Calculated properties

DFT-HSE06 run on substitutional Zn on an Hf site near the amorphous HfO₂/amorphous InGaZn₄O₇ interface, a-HfO₂ side, 1.9 Å from interface 2, site with 8 O nearest neighbors (remark: one site in one model; one charge is only metastable; involves a charge at which the stack's own anions bond to each other; not converged with the cell's size; a charge may be bound only by the small cell; this method missed its lab check; includes rebonding) finished: 1D configuration coordinate offset ΔQ, charge states 0/-1 = 6.5 amu^½ Å
transition-state theory on RPBE with PBEsol's prefactor run on single Rh adatom at a close-packed step on vicinal V(110) (remark: the same calculation in r2SCAN+rVV10 missed its lab check on barriers; the adatom is metastable, as it's lower once it enters or rearranges the surface; the prefactor is assumed, and may be tenfold off) finished: exchange-mediated step-descent rate per path, 25 °C = 38000 s⁻¹, exchange-mediated step-descent rate per path, 100 °C = 1.3e+06 s⁻¹, exchange-mediated step-descent rate per path, 250 °C = 7.4e+07 s⁻¹, exchange-mediated step-descent rate per path, 400 °C = 7e+08 s⁻¹
DFT-r2SCAN run on SrF2 (space group Fm-3m), fluorite-type structure, in tension along [110], other stresses relaxed (remark: not checked against measurements; in r2SCAN an instability sets in before the peak) finished: engineering strain at the peak of the tensile stress–strain curve = 25 %
G0W0@ωB97X-D3(BJ)//ωB97X-D3(BJ) run on gaseous Ru(PhEt)(dmbd), name: (2,3-dimethylbutadiene)(ethylbenzene)ruthenium (remark: not checked against measurements) finished: electron binding energy of occupied level 13, numbered downward from the highest with degenerate levels taken together = 13.4 eV, electron binding energy of occupied level 14, numbered downward from the highest with degenerate levels taken together = 13.9 eV, electron binding energy of occupied level 15, numbered downward from the highest with degenerate levels taken together = 13.9 eV, electron binding energy of occupied level 16, numbered downward from the highest with degenerate levels taken together = 14.6 eV, electron binding energy of occupied level 17, numbered downward from the highest with degenerate levels taken together = 14.7 eV, electron binding energy of occupied level 18, numbered downward from the highest with degenerate levels taken together = 15.1 eV
rev-vdW-DF2//r²SCAN+rVV10 run on bare W(110) surface, reaction AlHMe2 → AlMe2* + H* (dissociative adsorption), A = 1.13 nm² per surface cell (remark: not checked against measurements) finished: adsorption energy of the reactant before it reacts (negative values mean binding) = -2.70 eV, overall reaction energy, from the separated reactants to the product = -2.74 eV, reaction energy relative to the separated reactants, product at the best site found = -2.80 eV
DFT-r2SCAN run on beta-Ga₂O₃ (space group C2/m, No. 12), nearest-neighbor Be_{Ga}–C_{O} pair, charge +1, at a 4-fold site of Ga, 4-fold site of Ga and a 3-fold site of O, C1 symmetry, local vibrational mode: the 2nd highest of 3, shared by the defect's Be and C finished: KE(defect Be)/KE(mode) = 0.64, KE(defect C)/KE(mode) = 0.17, normalized kinetic energy distribution (KED) weight in the mode for a neighboring O atom 1.51 Å away from the defect's Be = 0.14, normalized kinetic energy distribution (KED) weight in the mode for a neighboring O atom 1.27 Å away from the defect's C = 0.02
ωB97M-V//r²SCAN+rVV10 run on bare (0001) surface of hexagonal La₂O₃, reaction La(acnac)3* + 3 H* (on O) → La vacancy holding 3 H + La(acnac)3(g) (acnac = 4-iminopent-2-en-2-olate) at a top La atom (originally bonded to 6 O), surface area of 1.20 nm² per cell (remark: not checked against measurements; a state may be metastable; crowded by its periodic images) finished: energy to desorb the etch product = 4.24 eV
r²SCAN on HSE06 geometries run on zinc-blende GaAs (space group F-43m), Ga on As's site next to Si on As's site, charge 0, spin 1/2, about C1 symmetry, nucleus: Ga with 3 As at 2.43 to 2.47 Å and 1 Ga at 2.52 Å, 2.52 Å from the atom with the most spin (remark: sensitive to the k-mesh) finished: spin-up minus spin-down electron count in the atom's Voronoi cell = 0.139 electrons